DFT results

| Compound | Case | Method | Remark | Lasting change in total energy on going from the undisturbed target and free incident particle to the relaxed target plus any departed particles at rest [eV] |
|---|---|---|---|---|
| Cl/Si(100)-(2×1) (two Cl per dimer, one on each atom) | one impact of a neutral 50 eV Ar atom, incident along the normal, on a line that passes 0.51 Å from Cl 1.9 Å above the top and 0.27 Å from Si at the top, slab at 0 K | RPBE on r²SCAN geometries | not checked against measurements; one trajectory, not a mean | 6.46 |